Calculated properties

Pt₂Ta (Immm) was studied in DFT (r2SCAN), where its computed band gap equals 0.00 eV.

Within MACE-MPA-0 (machine-learned potential), AuSmO₂ (R-3m) is found to have a formation energy of -2.30 eV per atom.

MnAuCu (I4mm) was studied in DFT-LDA (remark: doubtful: it includes the strain energy of another functional's geometry), where its formation energy equals 0.12 eV per atom.

LaRuGe3 (I4mm) (on the lattice of LaFeGe3) was studied in DFT-LDA, where its density of states within about 0.2 eV of the Fermi level equals 0.372 states/eV per atom.

Within DFT (r2SCAN), Sn₃Cu₂AuPd₆ (Pmmm) (-2.25% isotropic strain within the (010) plane) is found to have a lattice constant a of 3.784 Å, a lattice constant b of 4.176 Å, a lattice constant c of 11.87 Å, a density of 11.68 g/cm³, a mean distance to the nearest neighbour of 2.714 Å and a shortest distance from Cu to its first shell of neighbours of 2.681 Å.

A sheet of Bi2Te3 was studied in PBE0@PBE, where its computed smallest direct gap equals 2.171 eV.

Within DFT (r2SCAN), GaIn₂PSb₂ (I-4m2) is found to have a shear modulus (Hill average) of 29.62 GPa, a Young's modulus (Hill average) of 75.13 GPa, an elastic constant C11 of 98.48 GPa, an elastic constant C12 of 22.02 GPa, an elastic constant C13 of 40.64 GPa and an elastic constant C33 of 83.11 GPa.

InAlPSb (Pm) was studied in MACE-MPA-0 (machine-learned potential) (remark: without LO-TO splitting), where its highest zone-center phonon equals 402 cm⁻¹.

Within DFT (PBEsol), B4P3Bi (I-42m) (remark: doubtful) is found to have a mean electronic relative permittivity of 11.81 and a long-wavelength refractive index (mean over directions) of 3.436.

Within DFT (r2SCAN), Cu₂AgIr₃ (P3m1) (-0.5% isotropic strain within the (10-10) plane) is found to have a lattice constant c of 13.18 Å, a density of 16.18 g/cm³, a mean distance to the nearest neighbour of 2.599 Å, a shortest distance from Cu to its first shell of neighbours of 2.491 Å, a longest distance from Cu to its first shell of neighbours of 2.708 Å and a strain normal to the (10-10) plane of 0.373 %.

Within hybrid DFT (HSE06), Zr2PtNiGe2 (R3m) is found to have an electron effective mass of 0.95 electron masses.

Within rVV10, C6H4S4 (P21/c) (at 4.5 GPa) is found to have a hole mass (harmonic mean over directions) of 1.508 m_e.

SnRhHfLi (F-43m) was studied in DFT-LDA, where its volume equals 15.8 Å³ per atom.

Within MS1, GaPd₂Mg (Fm-3m) is found to have a volume of 14.7 Å³ per atom.

YGeNO2 (Imma) was studied in TM, where its hole mass (harmonic mean over directions) equals 0.747 m_e.

Within DFT (PBEsol), CaAgO2 (P4/mmm) is found to have a formation energy of -1.57 eV per atom.